Relaxed structures from a DFT study of W on Ti's site at the I2 stacking fault on (0001) in Ti (P63/mmc)

They can include metastable forms and reference structures, such as a clean host or a free molecule. Learned potentials proposed many of the starting structures, and made any amorphous part.

A guest at one site (Ti119W), relaxed in r2SCAN:
120
Lattice="8.8077 -5.0851 0 0 10.1703 0 -1.468 -0.8475 23.2781" pbc="T T T"
Ti 5.857 -3.381 2.277
Ti 4.387 -0.85 2.265
Ti 7.341 -0.854 2.274
Ti 1.439 -0.816 2.278
Ti 0.012 1.655 2.278
Ti 2.968 1.714 2.299
Ti 5.874 1.701 2.274
Ti 1.457 4.225 2.265
Ti 4.41 4.238 2.274
Ti 7.356 4.247 2.289
Ti 0 6.763 2.277
Ti 2.93 6.785 2.274
Ti 4.404 -2.542 4.595
Ti 7.34 -2.547 4.586
Ti 0.005 0.004 4.607
Ti 2.936 -0.004 4.591
Ti 5.863 -0.001 4.578
Ti 1.464 2.546 4.591
Ti 4.413 2.548 4.605
Ti 7.339 2.532 4.594
Ti 0.001 5.086 4.595
Ti 2.93 5.079 4.578
Ti 5.862 5.09 4.594
Ti 1.464 7.631 4.586
Ti 5.879 -3.392 6.926
Ti 1.477 -0.855 6.931
Ti 7.331 -0.851 6.919
Ti 4.402 -0.841 6.923
Ti -0.003 1.707 6.931
Ti 2.926 1.69 6.925
Ti 5.877 1.688 6.925
Ti 1.472 4.234 6.923
Ti 4.4 4.246 6.925
Ti 7.326 4.23 6.927
Ti 0.001 6.788 6.926
Ti 2.928 6.775 6.919
Ti 4.4 -2.544 9.257
Ti 7.339 -2.542 9.266
Ti -0.004 -0.002 9.254
Ti 2.936 0 9.267
Ti 5.87 -0.001 9.264
Ti 1.468 2.543 9.267
Ti 4.402 2.542 9.259
Ti 7.34 2.544 9.266
Ti -0.003 5.083 9.257
Ti 2.934 5.085 9.264
Ti 5.872 5.085 9.266
Ti 1.468 7.627 9.266
Ti 7.342 -4.239 11.613
Ti 2.939 -1.696 11.614
Ti 5.872 -1.694 11.609
Ti 1.468 0.848 11.609
Ti 7.342 0.846 11.612
Ti 4.404 0.85 11.614
Ti 0 3.394 11.614
Ti 2.938 3.389 11.614
Ti 5.873 3.391 11.608
Ti 1.469 5.933 11.609
Ti 4.403 5.936 11.612
Ti -0.001 8.478 11.613
Ti 5.872 -3.383 13.948
Ti 1.47 -0.841 13.948
Ti 0.006 1.694 13.948
Ti 5.874 1.701 13.948
Ti 4.41 4.237 13.948
Ti 0.006 6.778 13.948
Ti 4.41 -0.85 13.951
Ti 7.335 -0.85 13.953
Ti 2.932 1.693 13.953
Ti 1.468 4.245 13.951
Ti 7.336 4.236 13.955
Ti 2.931 6.778 13.953
Ti 7.339 -4.227 16.274
Ti 2.938 -1.69 16.282
Ti 5.868 -1.696 16.292
Ti 1.463 0.845 16.285
Ti 4.409 0.843 16.28
Ti 7.343 0.853 16.278
Ti 0.005 3.39 16.282
Ti 2.934 3.398 16.28
Ti 5.863 3.386 16.283
Ti 1.465 5.93 16.292
Ti 4.41 5.933 16.278
Ti 0.009 8.47 16.274
Ti 5.873 -3.396 18.603
Ti 1.47 -0.853 18.597
Ti 4.395 -0.846 18.611
Ti 7.344 -0.845 18.596
Ti -0.004 1.701 18.597
Ti 2.949 1.703 18.586
Ti 5.873 1.683 18.594
Ti 1.464 4.23 18.611
Ti 4.394 4.245 18.594
Ti 7.35 4.244 18.582
Ti -0.005 6.785 18.603
Ti 2.94 6.783 18.596
Ti 7.354 -4.278 20.92
Ti 2.92 -1.697 20.933
Ti 5.874 -1.702 20.924
Ti 7.34 0.831 20.921
Ti 1.503 0.868 20.897
Ti 4.408 0.854 20.925
Ti -0.009 3.378 20.933
Ti 2.944 3.391 20.925
Ti 5.891 3.402 20.909
Ti 1.463 5.938 20.924
Ti 4.39 5.942 20.921
Ti -0.028 8.508 20.92
Ti 5.884 -3.417 23.235
Ti 4.397 -0.852 23.235
Ti 7.332 -0.852 23.235
Ti 1.419 -0.823 23.234
Ti -0.004 1.641 23.234
Ti 2.925 1.689 23.236
Ti 5.871 1.711 23.236
Ti 1.46 4.234 23.235
Ti 4.417 4.23 23.236
W 7.242 4.181 23.239
Ti -0.018 6.805 23.235
Ti 2.928 6.776 23.235

A guest at one site (Ti119W), relaxed in r2SCAN:
120
Lattice="8.8077 -5.0851 0 0 10.1703 0 -1.468 -0.8475 23.2781" pbc="T T T"
Ti 5.876 -3.385 2.28
Ti 1.47 -0.797 2.28
Ti 4.393 -0.822 2.279
Ti 7.348 -0.843 2.281
Ti 0.044 1.673 2.28
W 3.017 1.743 2.275
Ti 5.854 1.7 2.278
Ti 1.484 4.216 2.279
Ti 4.399 4.221 2.278
Ti 7.348 4.243 2.281
Ti 0.006 6.782 2.28
Ti 2.943 6.786 2.281
Ti 4.402 -2.534 4.59
Ti 7.352 -2.544 4.581
Ti -0.031 -0.017 4.612
Ti 2.924 0.035 4.59
Ti 5.883 -0.009 4.592
Ti 1.492 2.515 4.59
Ti 4.385 2.533 4.6
Ti 7.331 2.539 4.587
Ti 0.006 5.08 4.59
Ti 2.933 5.101 4.592
Ti 5.864 5.08 4.587
Ti 1.473 7.64 4.581
Ti 5.878 -3.392 6.914
Ti 1.471 -0.852 6.924
Ti 7.333 -0.85 6.922
Ti 4.4 -0.841 6.921
Ti -0.003 1.701 6.924
Ti 2.925 1.689 6.932
Ti 5.879 1.689 6.927
Ti 1.471 4.232 6.921
Ti 4.402 4.248 6.927
Ti 7.326 4.23 6.929
Ti 0.001 6.788 6.914
Ti 2.93 6.777 6.922
Ti 4.403 -2.544 9.255
Ti 7.339 -2.543 9.262
Ti -0.001 0 9.26
Ti 2.936 -0.006 9.271
Ti 5.867 0 9.265
Ti 1.462 2.546 9.271
Ti 4.407 2.545 9.263
Ti 7.34 2.54 9.264
Ti -0.003 5.086 9.255
Ti 2.933 5.082 9.265
Ti 5.87 5.088 9.264
Ti 1.466 7.628 9.262
Ti 7.342 -4.235 11.612
Ti 2.938 -1.694 11.613
Ti 5.869 -1.696 11.606
Ti 1.466 0.847 11.609
Ti 7.341 0.849 11.612
Ti 4.406 0.85 11.614
Ti 0.001 3.393 11.613
Ti 2.938 3.391 11.614
Ti 5.871 3.39 11.609
Ti 1.465 5.932 11.606
Ti 4.405 5.934 11.612
Ti 0.003 8.477 11.612
Ti 7.334 -0.849 13.948
Ti 2.932 1.693 13.948
Ti 7.337 4.237 13.948
Ti 2.931 6.777 13.948
Ti 5.872 -3.383 13.95
Ti 1.469 -0.841 13.95
Ti 4.41 -0.85 13.95
Ti 0.006 1.694 13.95
Ti 5.873 1.702 13.952
Ti 1.468 4.245 13.95
Ti 4.41 4.236 13.952
Ti 0.005 6.778 13.95
Ti 7.339 -4.24 16.278
Ti 2.937 -1.699 16.278
Ti 5.876 -1.692 16.289
Ti 4.402 0.85 16.278
Ti 7.341 0.845 16.28
Ti 1.471 0.85 16.291
Ti -0.003 3.394 16.278
Ti 2.936 3.389 16.278
Ti 5.875 3.393 16.289
Ti 1.472 5.936 16.289
Ti 4.401 5.936 16.28
Ti -0.003 8.477 16.278
Ti 5.871 -3.397 18.596
Ti 1.469 -0.86 18.589
Ti 4.396 -0.844 18.593
Ti 7.346 -0.842 18.604
Ti -0.011 1.703 18.589
Ti 2.948 1.703 18.595
Ti 5.874 1.686 18.595
Ti 1.466 4.23 18.593
Ti 4.397 4.245 18.595
Ti 7.348 4.243 18.598
Ti -0.007 6.784 18.596
Ti 2.944 6.784 18.604
Ti 7.338 -4.232 20.922
Ti 2.935 -1.689 20.926
Ti 5.869 -1.697 20.916
Ti 1.46 0.844 20.902
Ti 4.413 0.843 20.919
Ti 7.343 0.855 20.935
Ti 0.004 3.387 20.926
Ti 2.936 3.402 20.919
Ti 5.861 3.385 20.908
Ti 1.464 5.932 20.916
Ti 4.412 5.933 20.935
Ti 0.004 8.472 20.922
Ti 2.932 -3.383 23.24
Ti 5.886 -3.386 23.249
Ti 4.421 -0.858 23.236
Ti 1.457 -0.806 23.238
Ti 0.03 1.666 23.238
Ti 2.915 1.684 23.227
Ti 5.865 1.697 23.242
Ti -1.465 4.232 23.24
Ti 4.401 4.231 23.242
Ti 7.307 4.219 23.217
Ti 1.467 4.259 23.236
Ti 0.011 6.792 23.249

A guest at one site (Ti119W), relaxed in r2SCAN:
120
Lattice="8.8077 -5.0851 0 0 10.1703 0 -1.468 -0.8475 23.2781" pbc="T T T"
Ti 5.847 -3.38 2.271
Ti 7.343 -0.859 2.292
Ti 1.438 -0.838 2.267
Ti 4.395 -0.848 2.287
Ti -0.007 1.664 2.267
Ti 2.947 1.701 2.282
Ti 5.875 1.701 2.291
Ti 1.464 4.23 2.287
Ti 4.412 4.237 2.291
Ti 7.369 4.254 2.273
Ti -0.003 6.753 2.271
Ti 2.928 6.788 2.292
Ti 7.35 -2.578 4.597
Ti 4.408 -2.545 4.593
W 0.037 0.021 4.582
Ti 2.909 -0.003 4.596
Ti 5.873 -0.001 4.597
Ti 1.452 2.521 4.596
Ti 4.404 2.542 4.593
Ti 7.367 2.571 4.597
Ti 0 5.089 4.593
Ti 2.936 5.086 4.597
Ti 5.91 5.094 4.597
Ti 1.442 7.654 4.597
Ti 5.842 -3.379 6.934
Ti 4.39 -0.853 6.919
Ti 7.346 -0.861 6.918
Ti 1.428 -0.836 6.924
Ti -0.01 1.654 6.924
Ti 2.948 1.702 6.924
Ti 5.872 1.704 6.915
Ti 1.456 4.227 6.919
Ti 4.412 4.232 6.915
Ti 7.372 4.256 6.924
Ti -0.005 6.748 6.934
Ti 2.927 6.792 6.918
Ti 5.87 -0.002 9.246
Ti 2.934 5.084 9.246
Ti 4.397 -2.543 9.268
Ti 7.337 -2.546 9.265
Ti -0.006 -0.004 9.274
Ti 2.93 -0.004 9.262
Ti 1.462 2.539 9.262
Ti 4.399 2.539 9.262
Ti 7.334 2.542 9.261
Ti -0.003 5.078 9.268
Ti 5.868 5.08 9.261
Ti 1.464 7.626 9.265
Ti 7.333 -4.236 11.619
Ti 2.93 -1.693 11.614
Ti 5.87 -1.692 11.608
Ti 1.471 0.849 11.617
Ti 4.405 0.845 11.607
Ti 7.337 0.846 11.608
Ti -0.001 3.384 11.614
Ti 2.934 3.392 11.607
Ti 5.873 3.39 11.609
Ti 1.47 5.93 11.608
Ti 4.401 5.931 11.608
Ti -0.002 8.468 11.619
Ti 5.868 -3.388 13.95
Ti 7.337 -0.85 13.948
Ti 4.403 -0.848 13.949
Ti 2.936 1.695 13.947
Ti 5.872 1.695 13.947
Ti 1.468 4.237 13.949
Ti 4.404 4.237 13.947
Ti 7.336 4.235 13.949
Ti 0 6.775 13.95
Ti 2.932 6.778 13.948
Ti 1.467 -0.847 13.952
Ti 0 1.693 13.952
Ti 7.338 -4.242 16.28
Ti 2.935 -1.7 16.281
Ti 5.873 -1.695 16.283
Ti 1.47 0.848 16.283
Ti 4.4 0.847 16.28
Ti 7.338 0.843 16.279
Ti -0.004 3.391 16.281
Ti 2.934 3.386 16.28
Ti 5.872 3.39 16.281
Ti 1.469 5.933 16.283
Ti 4.399 5.933 16.279
Ti -0.004 8.475 16.28
Ti 5.868 -3.393 18.593
Ti 1.467 -0.851 18.593
Ti 4.4 -0.848 18.595
Ti 7.339 -0.849 18.6
Ti -0.003 1.695 18.593
Ti 2.936 1.695 18.6
Ti 5.869 1.69 18.592
Ti 1.466 4.234 18.595
Ti 4.399 4.237 18.592
Ti 7.339 4.237 18.601
Ti -0.004 6.778 18.593
Ti 2.935 6.78 18.6
Ti 7.338 -4.228 20.914
Ti 2.936 -1.691 20.922
Ti 5.863 -1.698 20.919
Ti 1.461 0.843 20.916
Ti 4.405 0.842 20.923
Ti 7.336 0.852 20.918
Ti 0.004 3.387 20.922
Ti 2.932 3.393 20.923
Ti 5.86 3.383 20.909
Ti 1.461 5.926 20.919
Ti 4.406 5.927 20.918
Ti 0.008 8.468 20.914
Ti 5.865 -3.387 23.236
Ti 7.335 -0.856 23.231
Ti 1.469 -0.844 23.238
Ti 4.406 -0.849 23.25
Ti 0.003 1.694 23.238
Ti 2.933 1.693 23.236
Ti 5.869 1.695 23.239
Ti 1.467 4.239 23.25
Ti 4.402 4.235 23.239
Ti 7.333 4.233 23.22
Ti 0 6.772 23.236
Ti 2.927 6.78 23.231

A guest at one site (Ti119W), relaxed in r2SCAN:
120
Lattice="8.8077 -5.0851 0 0 10.1703 0 -1.468 -0.8475 23.2781" pbc="T T T"
Ti 5.858 -3.386 2.298
Ti 4.411 -0.863 2.281
Ti 1.453 -0.843 2.284
Ti 7.356 -0.846 2.269
Ti -0.004 1.68 2.284
Ti 2.951 1.704 2.254
Ti 5.862 1.702 2.289
Ti 4.405 4.225 2.289
Ti 7.35 4.244 2.279
Ti 1.458 4.251 2.281
Ti -0.004 6.766 2.298
Ti 2.945 6.794 2.269
Ti 4.388 -2.536 4.618
Ti 7.342 -2.537 4.594
Ti -0.013 -0.008 4.613
Ti 2.943 0.032 4.574
Ti 5.901 -0.018 4.578
Ti 1.499 2.532 4.574
Ti 4.359 2.517 4.604
Ti 7.328 2.549 4.601
Ti -0.002 5.068 4.618
Ti 2.935 5.119 4.578
Ti 5.871 5.072 4.601
Ti 1.474 7.627 4.594
Ti 5.868 -3.398 6.921
Ti 7.307 -0.855 6.933
Ti 1.493 -0.846 6.918
Ti 4.373 -0.794 6.92
W 2.828 1.633 6.919
Ti 0.013 1.716 6.918
Ti 5.826 1.673 6.919
Ti 1.499 4.185 6.92
Ti 4.362 4.209 6.919
Ti 7.322 4.227 6.931
Ti -0.009 6.782 6.921
Ti 2.914 6.756 6.933
Ti 4.406 -2.522 9.247
Ti 0.001 0.001 9.245
Ti 4.392 2.536 9.25
Ti 0.018 5.077 9.247
Ti 7.348 -2.553 9.266
Ti 2.945 0.008 9.264
Ti 5.893 -0.008 9.281
Ti 1.479 2.547 9.264
Ti 7.323 2.534 9.254
Ti 2.939 5.107 9.281
Ti 5.856 5.075 9.254
Ti 1.463 7.64 9.266
Ti 7.347 -4.238 11.607
Ti 2.945 -1.693 11.608
Ti 5.874 -1.694 11.618
Ti 1.466 0.847 11.603
Ti 4.409 0.853 11.605
Ti 7.35 0.854 11.611
Ti 0.006 3.397 11.608
Ti 2.943 3.392 11.605
Ti 5.867 3.387 11.601
Ti 1.47 5.934 11.618
Ti 4.414 5.938 11.611
Ti 0.003 8.482 11.607
Ti 1.471 -0.85 13.947
Ti 0 1.699 13.947
Ti 2.943 1.699 13.946
Ti 5.877 1.695 13.949
Ti 4.407 4.242 13.949
Ti 7.346 4.241 13.945
Ti 5.879 -3.392 13.952
Ti 4.405 -0.842 13.951
Ti 7.35 -0.841 13.95
Ti 1.473 4.236 13.951
Ti 0.002 6.787 13.952
Ti 2.946 6.786 13.95
Ti 7.344 -4.24 16.282
Ti 2.94 -1.696 16.282
Ti 5.879 -1.691 16.276
Ti 7.344 0.846 16.284
Ti 1.475 0.852 16.273
Ti 4.405 0.852 16.282
Ti 0.001 3.394 16.282
Ti 2.94 3.389 16.282
Ti 5.879 3.394 16.274
Ti 1.475 5.937 16.276
Ti 4.405 5.937 16.284
Ti 0 8.48 16.282
Ti 5.874 -3.382 18.593
Ti 1.471 -0.839 18.591
Ti 4.413 -0.849 18.591
Ti 7.337 -0.849 18.601
Ti 0.009 1.693 18.591
Ti 2.932 1.693 18.599
Ti 5.875 1.704 18.592
Ti 1.471 4.246 18.591
Ti 4.413 4.236 18.592
Ti 7.336 4.236 18.6
Ti 0.009 6.778 18.593
Ti 2.933 6.778 18.601
Ti 7.341 -4.229 20.913
Ti 2.939 -1.686 20.913
Ti 5.867 -1.698 20.927
Ti 1.463 0.845 20.928
Ti 4.414 0.845 20.914
Ti 7.341 0.857 20.916
Ti 0.009 3.388 20.913
Ti 2.939 3.4 20.914
Ti 5.866 3.387 20.928
Ti 1.463 5.931 20.927
Ti 4.412 5.929 20.916
Ti 0.008 8.472 20.913
Ti 2.948 -3.386 23.228
Ti 5.87 -3.401 23.242
Ti 1.468 -0.864 23.235
Ti -1.458 -0.842 23.226
Ti 4.396 -0.839 23.238
Ti -0.014 1.703 23.235
Ti 2.951 1.704 23.222
Ti 5.874 1.686 23.243
Ti -1.458 4.246 23.228
Ti 1.471 4.227 23.238
Ti 4.397 4.244 23.243
Ti -0.011 6.784 23.242

A guest at one site (Ti119W), relaxed in r2SCAN:
120
Lattice="8.8077 -5.0851 0 0 10.1703 0 -1.468 -0.8475 23.2781" pbc="T T T"
Ti 5.883 -3.4 2.281
Ti 1.481 -0.858 2.277
Ti 7.324 -0.857 2.288
Ti 4.401 -0.833 2.285
Ti -0.003 1.711 2.277
Ti 2.919 1.685 2.284
Ti 5.883 1.686 2.285
Ti 1.479 4.228 2.285
Ti 7.322 4.228 2.28
Ti 4.401 4.252 2.285
Ti -0.003 6.795 2.281
Ti 2.92 6.771 2.288
Ti 4.403 -2.545 4.581
Ti 7.339 -2.548 4.608
Ti -0.002 -0.001 4.588
Ti 2.93 -0.006 4.609
Ti 5.867 -0.001 4.611
Ti 1.46 2.54 4.609
Ti 4.4 2.54 4.581
Ti 7.336 2.543 4.608
Ti -0.002 5.086 4.581
Ti 2.933 5.082 4.611
Ti 5.87 5.082 4.608
Ti 1.463 7.63 4.608
Ti 5.841 -3.376 6.925
Ti 4.391 -0.869 6.933
Ti 1.419 -0.824 6.941
Ti 7.358 -0.848 6.932
Ti -0.004 1.641 6.941
Ti 2.959 1.709 6.924
Ti 5.857 1.711 6.932
Ti 1.443 4.237 6.933
Ti 4.41 4.217 6.932
Ti 7.381 4.262 6.938
Ti -0.003 6.747 6.925
Ti 2.944 6.797 6.932
Ti 4.406 -2.548 9.28
Ti 7.341 -2.545 9.253
W -0.004 -0.002 9.28
Ti 2.929 -0.004 9.252
Ti 5.87 0 9.252
Ti 1.461 2.539 9.252
Ti 4.394 2.537 9.278
Ti 7.337 2.547 9.251
Ti -0.004 5.09 9.28
Ti 2.935 5.084 9.252
Ti 5.874 5.081 9.251
Ti 1.467 7.63 9.253
Ti 7.345 -4.24 11.584
Ti 2.938 -1.697 11.615
Ti 5.885 -1.698 11.605
Ti 1.465 0.846 11.584
Ti 4.393 0.84 11.607
Ti 7.338 0.86 11.607
Ti -0.001 3.394 11.615
Ti 2.924 3.384 11.607
Ti 5.871 3.39 11.609
Ti 1.472 5.946 11.605
Ti 4.414 5.925 11.607
Ti 0 8.481 11.584
Ti 5.879 -3.39 13.94
Ti 4.408 -0.851 13.949
Ti 1.464 -0.843 13.933
Ti 0.002 1.69 13.933
Ti 2.927 1.69 13.942
Ti 5.868 1.698 13.948
Ti 1.467 4.243 13.949
Ti 4.405 4.233 13.948
Ti 7.34 4.238 13.934
Ti 0.003 6.786 13.94
Ti 7.339 -0.845 13.951
Ti 2.937 6.778 13.951
Ti 7.34 -4.234 16.276
Ti 2.933 -1.69 16.278
Ti 5.867 -1.698 16.281
Ti 1.463 0.845 16.28
Ti 4.407 0.846 16.277
Ti 7.34 0.852 16.276
Ti 0.003 3.385 16.278
Ti 2.935 3.394 16.277
Ti 5.869 3.389 16.282
Ti 1.463 5.93 16.281
Ti 4.407 5.93 16.276
Ti 0.003 8.474 16.276
Ti 5.87 -3.393 18.595
Ti 1.466 -0.85 18.595
Ti 4.4 -0.847 18.597
Ti 7.341 -0.847 18.587
Ti -0.003 1.695 18.595
Ti 2.936 1.695 18.586
Ti 5.87 1.692 18.597
Ti 1.466 4.234 18.597
Ti 4.4 4.238 18.597
Ti 7.341 4.238 18.586
Ti -0.004 6.781 18.595
Ti 2.936 6.781 18.587
Ti 7.338 -4.247 20.919
Ti 2.934 -1.705 20.92
Ti 5.878 -1.691 20.917
Ti 7.338 0.837 20.919
Ti 1.474 0.851 20.916
Ti 4.394 0.851 20.92
Ti -0.009 3.393 20.92
Ti 2.934 3.38 20.92
Ti 5.878 3.394 20.916
Ti 1.474 5.936 20.917
Ti 4.394 5.937 20.919
Ti -0.01 8.479 20.919
Ti 5.869 -3.389 23.231
Ti 7.336 -0.851 23.248
Ti 1.466 -0.846 23.231
Ti 4.403 -0.85 23.232
Ti 0 1.693 23.231
Ti 2.932 1.693 23.248
Ti 5.869 1.696 23.231
Ti 1.466 4.239 23.232
Ti 4.403 4.235 23.231
Ti 0 6.777 23.231
Ti 2.931 6.778 23.248
Ti 7.336 4.236 23.252
